DFT results

OsIrSiP₇ (P2₁, no. 4) was studied in r²SCAN, where its bulk elastic modulus equals 167 GPa.
Within GGA-PBEsol, interstitial H in AcB₆ (Pm3̄m, no. 221) is found to have an E_bind (single H interstitial) of -1.46 eV, a partial atomic volume of a single added H atom of 2.8 Å3 and a difference in total cell magnetic moment (with minus without one interstitial H atom) of 0.00 μB.
Within r²SCAN, NaV2O5 (Pmmn) is found to have a calculated density of 3.51 g/cm3, an E_hull (compound itself excluded from the hull) of -17 meV atom⁻¹ and an energy of cohesion of 5.65 eV atom⁻¹. As measured, NaV2O5 (α', Pmn21) has a density of 3.42 g/cm³ (directly measured density).
A (110)-oriented surface of Ca₄V₂O₉ (P1̄, no. 2) was studied in r²SCAN+U, where its surface energy equals 0.56 J/m2.
SnSi₂₃O₄₈ (C2/m, no. 12) was studied in r²SCAN0, where its calculated density equals 4.54 g/cm3 and its E_hull (compound itself excluded from the hull) equals 158 meV atom⁻¹.
Ti3Au2Al4 (I4/mmm) was studied in r²SCAN, where its E_f equals -0.39 eV atom⁻¹.
GeAs₂Se (Pmc2₁, no. 26) was studied in optB86b-vdW, where its interlayer sliding barrier equals 4.95 meV/Å².
YGaN₂ (Pna2₁, no. 33) was studied in HSEsol, where its calculated min. direct gap equals 3.61 eV, its calculated Eg^SOC equals 3.61 eV, its calculated density equals 5.55 g/cm3 and its E_hull (compound itself excluded from the hull) equals 196 meV atom⁻¹.
Within HSE, Tm7P3S6 (P-31m) (remark: 4f levels left out) is found to have a calculated min. direct gap of 2.12 eV.
Within r²SCAN, a (202̄5)-oriented surface of magnesium zirconate (R3̄, no. 148) is found to have a surface energy of 1.30 J/m2.
Within r²SCAN, a (001)-oriented surface of Zr₄BN (P4₁22, no. 91) is found to have a surface energy of 1.75 J/m2.
Within r²SCAN, the (001) surface of HfZr2S (P42/n) is found to have a work function Φ of 3.58 eV.
BaBiO₂Cl (Cmcm, no. 63) was studied in r²SCAN, where its rigidity modulus equals 21 GPa and its elastic modulus (E) equals 54 GPa.
LaCuMgS₃ (Cmcm, no. 63) was studied in r²SCAN, where its clamped-ion permittivity ε∞ computed with the r2SCAN functional equals 7.31.
Ba2SrTi2O7 (P4/nmm) was studied in r²SCAN, where its calculated density equals 5.72 g/cm3, its E_hull (compound itself excluded from the hull) equals 7 meV atom⁻¹ and its energy of cohesion equals 6.28 eV atom⁻¹.
Cd₂Zn₂PSe₂Br (Pc, no. 7) was studied in r²SCAN+rVV10, where its calculated density equals 5.07 g/cm3, its E_hull (compound itself excluded from the hull) equals 32 meV atom⁻¹ and its energy of cohesion equals 2.69 eV atom⁻¹.